compound & system & method & remark & shortest edge of the pseudocubic cell [Å] & middle edge of the pseudocubic cell [Å] & longest edge of the pseudocubic cell [Å] \\
\hline
ZrO2:Sn (18.8 cat%) in the monoclinic P21/c phase & 0 GPa, Zr26Sn6O64 quasirandom supercell, single configuration & r2SCAN+rVV10 & not checked against measurements & 5.145 & 5.151 & 5.374 \\
monoclinic (P21/c) Hf0.5Zr0.5O2 with Mg on 3.12% of the cation sites and compensating vacancies on 1.56% of the O sites & clamped to the polar phase's (111) plane at 0% biaxial strain, in its own lowest orientation, one quasi-random Zr16Hf15MgO63 cell & LDA & not checked against measurements; the monoclinic phase is strongly distorted & 5.024 & 5.128 & 5.319 \\
tetragonal ZrO2 (P42/nmc) with cation sites 3.12% occupied by Si and O sites 1.56% vacant, uncompensated & 0 GPa, Zr31SiO63 quasirandom supercell, single configuration & HSE06 & not checked against measurements & 5.065 & 5.065 & 5.181 \\
Ge-doped tetragonal ZrO2 (P42/nmc) with 18.8% of the cation sites substituted & 0 GPa, Zr26Ge6O64 quasirandom supercell, single configuration & r2SCAN & not checked against measurements & 5.028 & 5.045 & 5.274 \\
O-deficient, Li-doped monoclinic ZrO2 (P21/c), 6.25% of cation sites holding Li and 4.69% of O sites empty for charge neutrality & 0 GPa, Zr30Li2O61 quasirandom supercell, single configuration & PBEsol & not checked against measurements & 5.139 & 5.172 & 5.306 \\
polar Pca2₁ ZrO2 containing Ba on 3.12% of cation sites together with compensating O-site vacancies on 1.56% of O sites & -1% biaxial strain relative to the polar phase's (111) plane, lowest-energy orientation for this phase, one Zr31BaO63 SQS cell & LDA & not checked against measurements & 4.999 & 5.034 & 5.210 \\
Sr-doped, O-deficient tetragonal HfO2 (P42/nmc) with Sr on 3.12% of cation sites and compensating vacancies on 1.56% of O sites & -3% biaxial strain relative to the polar phase's (111) plane, lowest-energy orientation for this phase, one Hf31SrO63 SQS cell & r2SCAN & not checked against measurements; the tetragonal cell is distorted, and is tetragonal only on average & 5.103 & 5.110 & 5.240 \\
Be-substituted Pbca HfO2 (antipolar orthorhombic), Be/(all cations) = 3.12%, compensating O vacancy site fraction = 1.56% & 0 GPa, Hf31BeO63 quasirandom supercell, single configuration & r2SCAN & not checked against measurements & 5.022 & 5.049 & 5.225 \\